clean α-Al2O3(0001) surface, surface Al atom (bonded to 3 O, and to Cl of the adsorbate; 0.6 Å above the adsorbate-free surface's top heavy atom; one of 3 alike) beside reacted PCl3 (split into P (on O) and 3 × Cl (on Al)), coverage 0.73 per nm² by HSE06 ΔSCF on r²SCAN+rVV10 geometries (remark: its lab check passed, but had no case like this; other products may be lower) -> binding energy offset of the aluminum 2p3/2 photoemission peak from the substrate's own peak 0.16 eV